PET-OMat-S (machine-learned potential) run on TaPtAl [I4mm] finished: energy of formation = -0.7 eV per atom
DFT-HSE06 run on BaSr4N2S2 [C2/m] finished: energy of formation = -1.2 eV per atom
DFT-r2SCAN run on KTlTeSe4 [Cm] finished: energy of formation = -0.5 eV per atom
r2SCAN+D4 run on BaLaGa4 [P6/mmm] (remark: doubtful: it includes the strain energy of another functional's geometry) finished: energy of formation = -0.7 eV per atom
DFT-r2SCAN run on CaCdC4N4S4 [C2] finished: energy of formation = -0.3 eV per atom
SOGGA11 run on Rh2AgIn3 [P4/mmm] finished: energy of formation = -0.3 eV per atom
DFT-PBEsol run on In2Ga3AlSb6 [Pmm2] finished: energy of formation = -0.1 eV per atom
DFT (LDA) run on KAgZn3S4 [Cm] finished: energy of formation = -0.8 eV per atom
DFT (LDA) run on chalcopyrite CdSnP2 [I-42d] finished: energy of formation = -0.1 eV per atom [lab value: formation enthalpy -89.8 kJ/mol]
DFT-HSE06 run on LuInSe2 [Cm] finished: energy of formation = -1.4 eV per atom
SG4 run on Pb2CGe [P-4m2] finished: energy of formation = 1.0 eV per atom
DFT-PBEsol run on Cu2CdSiSe2Te2 [Fmm2] finished: energy of formation = -0.2 eV per atom
DFT-HSE06 run on BaZnAgSnGe [Imm2] finished: energy of formation = -0.4 eV per atom
DFT-r2SCAN run on La2ScAlO6 [P-6m2] finished: energy of formation = -3.1 eV per atom
DFT-PBEsol run on Rb2KInI4 [P2/m] finished: energy of formation = -1.4 eV per atom
BLYP run on Zr2NiSi [P21/m] (remark: doubtful: it includes the strain energy of another functional's geometry) finished: energy of formation = -0.6 eV per atom